First-principles data

formula	symmetry	case	theory	remark	result
gas-phase reaction ReCp(CO)2(PH3) → ReCp(CO)(PH3) + CO	-	-	r2SCAN-D4//PBE0-D3(BJ)	not checked against measurements; a ground state's spin is unsure	bond dissociation enthalpy at 298 K 321.4 kJ/mol
gaseous WO2Cl⁻	-	anion of: chlorodioxotungsten	ωB97M-V//ωB97X-D3(BJ)	-	ground-state spin multiplicity 1
bare (0001) surface of α-Al2O3	-	Al atom (bonded to 3 C, and to 3 O of the surface) of intact adsorbed AlMe3, 0.73 nm⁻² coverage	HSE06 ΔSCF on r2SCAN+rVV10 geometries	not checked against measurements; at best metastable, as a reacted form is lower	core-level Al 2p3/2 binding-energy shift (relative to Al bonded to 3 C in gaseous AlMe3) 0.52 eV
gas-phase reaction Mo(C2Me2)(CO)5 → Mo(CO)5 + butyne	-	C2Me2: 2-butyne, butyne: 2-butyne	a collision-limit estimate on ωB97M(2)//PBE0-D3(BJ)	not checked against measurements	log10 of an upper bound on the high-pressure rate constant in s⁻¹ (200 °C) 5.3; log10 of an upper bound on the high-pressure rate constant in s⁻¹ (300 °C) 7.5; log10 of an upper bound on the high-pressure rate constant in s⁻¹ (400 °C) 9.1
the gas-phase reaction SiHBr3 → SiBr3 + H	-	-	a collision-limit estimate on CCSD(T)//PBE0-D3(BJ) with Lindemann falloff	not checked against measurements	log10 of an upper bound on the rate constant in s⁻¹ (300 °C, in 100 Pa of N2) -18.1
wurtzite ZnO containing 50 at.% beryllium relative to total cations	-	stress-free, one Zn24Be24O48 SQS, homogeneous ferroelectric reversal along the path through the layered-hexagonal nonpolar reference	r²SCAN	the same calculation in r2SCAN+rVV10 missed its lab check; real films switch at far lower fields	intrinsic coercive field from the path's steepest slope (forward) 31.0 MV/cm; intrinsic coercive field from the path's steepest slope (backward) 31.0 MV/cm
amorphous In-Ga-Zn oxide (In:Ga:Zn = 5:1:3)	-	O atom (bonded to 3 In and 1 Zn at 1.94 to 2.22 Å), defect-free, quenched sample 3	r²SCAN	such values missed their lab check; a learned potential made the glass	quadrupole coupling C_Q of ¹⁷O 2.77 MHz; field-gradient asymmetry η 0.20
a-InGaZnO (In:Ga:Zn = 1:3:2)	-	O atom (bonded to 1 In and 3 Zn; 3.98 Å from the defect) at an O vacancy holding one H (charge -1; as H on metal; the missing O was bonded to 1 In and 3 Ga; nearest metals Ga at 1.8 Å, Ga at 2.2 Å, In at 2.2 Å, Ga at 2.4 Å and Ga at 3.0 Å)	r²SCAN	such values missed their lab check; a learned potential made the glass; metals trap two of the electrons, and in HSE06 such forms are almost never as stable as charge +1; includes a lasting rearrangement of the glass	quadrupole coupling C_Q of ¹⁷O 1.89 MHz; field-gradient asymmetry η 0.43
c-Si	-	cadmium interstitial (Cd_i), total spin moment of 1 μB in the +1 charge state and 0 μB in the 0 charge state, with a metastable structure in the +1 charge state	r²SCAN	one charge is never the lowest (negative U); one vibration describes it poorly; one charge would lose its carrier to a band; from an extrapolated curve; such values missed their lab check	Huang Rhys factor (charge +1, from the geometry of charge 0) 22
an isolated pair of neutral Ru and Ba atoms	-	lowest electronic state found, relative to the separate atoms	scalar-relativistic MP2	not checked against measurements; less sure, as one determinant describes the pair poorly	interaction energy (0.8 Å apart) 668.6 eV
SiOCH, modeled as methylated amorphous SiO2 with 2.8 Si-CH3 and 1.4 OH per nm²	-	reaction O-H* + Ru(acac)2(CO)2 → O-Ru(acac)(CO)2* + Hacac (Ru(acac)2(CO)2 = bis(acetylacetonato)dicarbonylruthenium) at a full inhibitor layer of (dimethylamino)trimethylsilane (bound by SiMe3(NMe2) + H* → SiC3H9* + C2H7N; 0.7 per nm²), 1.45 nm² slab cell, gas phase at 10 Pa	transition-state theory on ωB97M-V//r2SCAN+rVV10	not checked against measurements; from a constrained structure, not a true saddle; one patch of a glass that a learned potential made; the slab may have a lower form; the top may be a constrained point on the way into the layer; with estimated vibrations	log10 of the net rate per site in s⁻¹, ignoring competing reactions (150 °C) -16.4; log10 of the net rate per site in s⁻¹, ignoring competing reactions (250 °C) -13.8; log10 of the net rate per site in s⁻¹, ignoring competing reactions (350 °C) -12.1
gas-phase dissociation ZrF4(AsH3)⁺ (in loosely held pieces) → ZrF3(AsH3)⁺ + F	-	-	ωB97M-V//ωB97X-D3(BJ)	not checked against measurements	dissociation energy at 0 K 3.42 eV
a-In-Ga-Zn-O (In:Ga:Zn = 1:1:2) containing an H_i defect	-	162-atom supercell, sample 2	HSE06	a learned potential made the glass; the activation energy is too high, to judge by measurements	long-range migration barrier from the deepest site (charge +1) 1.17 eV
a-InGaZnO4 at a low density of 4.75 g/cm³	-	O atom (bonded to 2 Ga and 1 Zn; 2.99 Å from the defect) at an O vacancy holding one H (charge +1; as H on metal; the missing O was bonded to 1 Ga and 3 Zn; nearest metals Ga at 1.7 Å, Zn at 2.0 Å, Zn at 2.3 Å, Zn at 2.6 Å and Ga at 3.8 Å)	LAK on r2SCAN geometries	such values missed their lab check; a learned potential made the glass	quadrupole coupling C_Q of ¹⁷O 3.44 MHz
W(CO)6 on bare CoSi2(111) terminated by a Si-Co-Si trilayer	-	coverage 0.91 per nm², reacted: split into WC5O5 (on Co and Si) and CO (on Co), 1 W-C bond opened	vdW-DF2	not checked against measurements; other products may be lower	reactive adsorption energy from the gas (negative if exothermic) -0.70 eV
non-crystalline Ta2O5	-	reaction Ta-O + NH3 → Ta-NH2 + H-O of one molecule with one Ta-O bond, averaged over 3 representative bonds	PBE0-D3(BJ) on r2SCAN+rVV10 geometries	the same calculation in r2SCAN+rVV10 missed its lab check on reaction energies; a learned potential made the glass; the search is unsure in glasses with a metal; at some sites the attacked bond doesn't fully break	reaction energy (from the free gas and the empty glass, negative if favourable) 1.10 eV
Al0.67Sc0.33N (wurtzite), O content 12.5% of anion sites, compensating cation vacancies 4.17% of cation sites	-	zero pressure, one Al30Sc16N42O6 SQS	r2SCAN+rVV10	this method missed its lab check	electromechanical coupling kt² 22.0 %
reaction AlH3(N(CH3)3)* → AlH2(N(CH3)3)* + H* on Al-terminated RuAl(100) precovered with 2.5 acac per nm²	-	1.61 nm² cell, acac: acetylacetonate	optB88-vdW//rev-vdW-DF2	the same calculation in rev-vdW-DF2 missed its lab check on clean surfaces' barriers	activation barrier from the adsorbed reactant 1.05 eV; energy of the transition state relative to the gas-phase reactant -0.82 eV
reaction Ti(Cp)* → Ti* + (Cp)* on Si-terminated TiSi(210) (axes b < c < a)	-	-	harmonic transition-state theory on rev-vdW-DF2	this method missed its lab check on barriers; DFT didn't follow the whole path	log10 of the forward rate constant in s⁻¹ (200 °C) -7.0; log10 of the forward rate constant in s⁻¹ (300 °C) -3.5; log10 of the forward rate constant in s⁻¹ (400 °C) -1.0; log10 of the backward rate constant in s⁻¹ (300 °C, per site at unit coverages) 9.9
reaction Al(C2H5)3* → Al(C2H5)2* + C2H5* on Al/Ni-terminated NiAl(110) precovered with 3.0 (Cp) per nm²	-	1.64 nm² surface supercell	optB88-vdW//rev-vdW-DF2	the same calculation in rev-vdW-DF2 missed its lab check on clean surfaces' barriers; it binds differently on the clean surface; the clean surface's cell may differ in width	energy of the transition state less that on the clean surface, both relative to the gas 1.26 eV
Si–O bond cleavage in Si(OSiH3)2(OH)-OSiH3 (SiO2 cluster model) by HF with HCl in aqueous solution	-	1 M pre-complexed etchant, +3 explicit H2O, associative route	ωB97M-V/C-PCM//B3LYP-D4	this method missed its lab check; in ωB97M-V/SMD it lies below a neighboring minimum, so is no barrier from that side; a structure keeps a stray imaginary mode	Gibbs energy of the third transition state relative to the separated reactants (H transfer, 25 °C) 37.2 kJ/mol
BaPd2Sb2	I4/mmm	r2SCAN-relaxed structure	PBEsol + Boltzmann transport with a constant mean free path	not checked against measurements; without dispersion, so weakly bound layers or chains may lie too far apart	transverse orbital magnetoresistance Δρ/ρ (averaged over three axes, with field times mean free path at 100 T nm) 0.81 %; transverse orbital magnetoresistance Δρ/ρ (averaged over three axes, with field times mean free path at 1000 T nm) 24 %; longitudinal orbital magnetoresistance Δρ/ρ (averaged over three axes, with field times mean free path at 100 T nm) 0.19 %; longitudinal orbital magnetoresistance Δρ/ρ (averaged over three axes, with field times mean free path at 1000 T nm) 7.3 %
RhCl* + * → Rh* + Cl* on Rh(211), with * a surface site	-	-	rev-vdW-DF2	-	Rh-Cl distance in the transition state (breaking bond) 2.63 Å; magnitude of the transition state's imaginary frequency (rigid slab) 82 cm-1; net Bader charge on the adsorbate in the transition state -0.32 e; zero-point correction to the forward barrier -0.01 eV
clean W(110)	-	MoOCl4 adsorbed on a full inhibitor layer of pyridine (bound by pyridine → C5H4N* + ½ H2; 4.7 per nm²), less one molecule per cell,, 1.48 nm² surface unit cell	rev-vdW-DF2//r2SCAN+rVV10	not checked against measurements; the inhibitors move aside, over an unknown barrier	molecular adsorption energy (negative if bound) -2.32 eV
gaseous Ru(CO)3	-	name: tricarbonylruthenium	binary-encounter-Bethe (BEB) theory on Hartree-Fock orbitals with an ωB97M-V threshold	not checked against measurements; Hartree-Fock's electronic state may differ from DFT's	electron-impact ionization rate coefficient (Maxwellian electrons, kT = 2 eV) 5.5e-16 m³/s; electron-impact ionization rate coefficient (Maxwellian electrons, kT = 3 eV) 3.4e-15 m³/s; electron-impact ionization rate coefficient (Maxwellian electrons, kT = 5 eV) 1.8e-14 m³/s; electron-impact ionization rate coefficient (Maxwellian electrons, kT = 10 eV) 8.7e-14 m³/s
β-Si3N4(0001) terminated with 6.0 Cl/nm² and 6.0 NH/nm²	-	reaction Mo(CO)6 → Mo(CO)5* + CO, 1.50 nm² surface unit cell	ωB97M-V//r2SCAN+rVV10	r2SCAN+rVV10 missed its lab check on barriers	activation barrier (from the adsorbed state) 1.45 eV; transition-state energy (relative to the separated reactants) 1.02 eV
gaseous GeMe3(OCH2CF3)	-	name: trimethyl(2,2,2-trifluoroethoxy)germane	ωB97M-V without VV10//ωB97X-D3(BJ)	-	dipole moment 2.79 D
a-InGaZnO (In:Ga:Zn = 4:1:1)	-	O atom (of a hydroxyl; neighbours In at 2.19 Å (which has 6 O), In at 2.20 Å (6 O); H at 0.983 Å; 0.98 Å from the defect) at interstitial H (charge +1; as a hydroxyl; nearest metals In at 2.4 Å, In at 2.8 Å, In at 2.8 Å, In at 2.9 Å and Ga at 3.0 Å)	LAK on r2SCAN geometries	such values missed their lab check; a learned potential made the glass; the sign means little, as η is near 1	quadrupole coupling C_Q of ¹⁷O -4.79 MHz; field-gradient asymmetry η 0.91
amorphous ternary oxide containing indium and zinc in a mole ratio of 1 to 5	-	O atom (bonded to 1 In and 3 Zn at 1.96 to 2.14 Å), pristine, quenched model 1	r2SCAN with semicore states	such values missed their lab check; a learned potential made the glass	quadrupole coupling C_Q of ¹⁷O -2.02 MHz
a-In-Ga-Zn-O (In:Ga:Zn = 5:1:6) containing an H_i defect	-	mean over O[1In+3Zn] environments	r²SCAN	a learned potential made the glass; not checked against measurements	energy relative to the average O site (charge +1) 0.03 eV
CH3NH2* → CH3NH* + H* step on ruthenium/silicon-terminated CsCl-type RuSi(110)	-	-	harmonic transition-state theory on RPBE//rev-vdW-DF2	-	log10 of the forward rate constant in s⁻¹ (200 °C) 1.4; log10 of the forward rate constant in s⁻¹ (300 °C) 3.4; log10 of the forward rate constant in s⁻¹ (400 °C) 4.9; log10 of the backward rate constant in s⁻¹ (300 °C, per site at unit coverages) 7.6; log10 of the reaction probability per collision from the gas (300 °C) -9.6
amorphous ternary oxide containing indium and zinc in a mole ratio of 1 to 1	-	O atom (bonded to 2 In and 2 Zn; 2.84 Å from the defect) at an O vacancy holding one H (charge +1; as H on metal; the missing O was bonded to 1 In and 3 Zn; nearest metals Zn at 1.9 Å, In at 1.9 Å, Zn at 2.1 Å, Zn at 2.6 Å and Zn at 3.3 Å)	LAK on r2SCAN geometries	such values missed their lab check; a learned potential made the glass	quadrupole coupling C_Q of ¹⁷O -2.74 MHz